compound, case, method, remark, shift of the vacuum level by the adsorbate (relative to the adsorbate-free surface) [eV]
amorphous SiO2 surface at a coverage of 4.1 OH per nm², "intact adsorbed (benzene)(1,3-cyclohexadiene)ruthenium, adsorbed at an areal density of 0.69/nm²", r2SCAN on r2SCAN+rVV10 geometries, "one small patch, and a learned potential made the glass; the surface is metastable, as it has a lower form", -0.22